Simulation summary

With LDA+U, we obtain for Pb2TiSnO6 in Pmm2 a hole conductivity effective mass (directional harmonic mean) of 0.584 mₑ.
With PW91, we obtain for ordered Hg0.375Zn0.625S in #156 a hole conductivity effective mass (directional harmonic mean) of 0.318 mₑ.
Calculations on cubic CsPbF3 in Pm-3m with DFT (LDA) yield a hole conductivity effective mass (directional harmonic mean) of 0.324 mₑ.
Calculations on GeHf4O16SiSn2 in #47 (+1% uniaxial strain along [010], other dimensions held) with DFT-PBE yield a hole conductivity effective mass (directional harmonic mean) of 1.759 mₑ, a ΔE vs. the undeformed cell of 1.267 meV atom⁻¹ and a σ (uniaxial, tension positive) of 3.670 GPa.
With DFT-r2SCAN, we obtain for GeSi2 in C2/m (+3% uniaxial strain along [100]) a hole conductivity effective mass (directional harmonic mean) of 0.188 mₑ.
With GFN1-xTB (tight binding), we obtain for anatase TiO2 in I41/amd (-1.6% biaxial strain in the (100) plane) (remark: doubtful) a hole conductivity effective mass (directional harmonic mean) of 1.169 mₑ. In the lab, unstrained TiO2 (anatase, I41/amd) shows a hole mass of 0.8 m_e.
Calculations on ordered SnS1.75Se0.25 in #160 with DFT (LDA) (remark: doubtful) yield a hole conductivity effective mass (directional harmonic mean) of 0.749 mₑ.
Calculations on a sheet of GeSe (on the lattice of GeS) with rVV10 (remark: doubtful: it relaxed to a cell whose proportions differ from the given one's by over 8%) yield a hole conductivity effective mass (directional harmonic mean) of 0.155 mₑ.
With DFT-PBEsol, we obtain for AgCs2S4Ta in #70 (+1.5% uniaxial strain along [100]) a hole conductivity effective mass (directional harmonic mean) of 1.599 mₑ, a ΔE vs. the undeformed cell of 1.227 meV atom⁻¹ and a σ (uniaxial, tension positive) of 0.854 GPa.
With vdW-DF-C09, we obtain for SnSiO4 in C2 (remark: doubtful) a hole conductivity effective mass (directional harmonic mean) of 4.956 mₑ.
Calculations on SnGe2Si2 in Cm (+1% biaxial strain in the (001) plane) with DFT-PBEsol (remark: doubtful: the gap is so narrow that the bands may be inverted) yield a hole conductivity effective mass (directional harmonic mean) of 0.083 mₑ.
Calculations on PdPt3Si4Ti4 in #215 with DFT-PBEsol (remark: doubtful) yield a hole conductivity effective mass (directional harmonic mean) of 0.797 mₑ.
With DFT-PBEsol, we obtain for Cl6Cs2InLi in #123 (-1.6% biaxial strain in the (001) plane) a hole conductivity effective mass (directional harmonic mean) of 1.607 mₑ, a ΔE vs. the undeformed cell of 3.324 meV atom⁻¹ and an average in-plane stress (tensile positive) of -1.076 GPa.
With DFT-PBE, we obtain for hexagonal InGaO3 in P63/mmc a hole conductivity effective mass (directional harmonic mean) of 1.622 mₑ.
Calculations on AlAs2Ga2Sb in #119 with DFT-r2SCAN yield a hole conductivity effective mass (directional harmonic mean) of 0.131 mₑ.
With DFT (LDA), we obtain for O2Sn in #152 (+1% biaxial strain in the (10-10) plane, other dimensions held) a hole conductivity effective mass (directional harmonic mean) of 3.436 mₑ, a ΔE vs. the undeformed cell of -0.115 meV atom⁻¹ and an average in-plane stress (tensile positive) of 0.309 GPa.
Calculations on La2ZnO4 in Cmce with DFT-PBE yield a hole conductivity effective mass (directional harmonic mean) of 0.769 mₑ.
With DFT-PBEsol, we obtain for Ge2HfO8Si in #47 (+1% uniaxial strain along [001]) a hole conductivity effective mass (directional harmonic mean) of 1.774 mₑ, a ΔE vs. the undeformed cell of 1.278 meV atom⁻¹ and a σ (uniaxial, tension positive) of 4.584 GPa.
With SCAN, we obtain for Nowotny–Juza LiPZn (+1.5% uniaxial strain along [110]) a hole conductivity effective mass (directional harmonic mean) of 0.243 mₑ, a ΔE vs. the undeformed cell of 1.443 meV atom⁻¹ and a σ (uniaxial, tension positive) of 1.993 GPa.
Calculations on rhombohedral BaO3Ti with PW91 (remark: doubtful) yield a hole conductivity effective mass (directional harmonic mean) of 1.177 mₑ.
Calculations on InO6Sr2Ta in #225 with DFT-PBE yield a hole conductivity effective mass (directional harmonic mean) of 1.285 mₑ.
With revPBE, we obtain for Li2O6TiW in #83 (remark: doubtful) a hole conductivity effective mass (directional harmonic mean) of 1.792 mₑ.
Calculations on Ga5InN6 in #8 (+3% uniaxial strain along [100], other dimensions held) with DFT-PBEsol yield a hole conductivity effective mass (directional harmonic mean) of 0.337 mₑ, a ΔE vs. the undeformed cell of 10.07 meV atom⁻¹ and a σ (uniaxial, tension positive) of 8.976 GPa.
Calculations on HfO8SnTi2 in #44 with DFT-PBE yield a hole conductivity effective mass (directional harmonic mean) of 2.105 mₑ.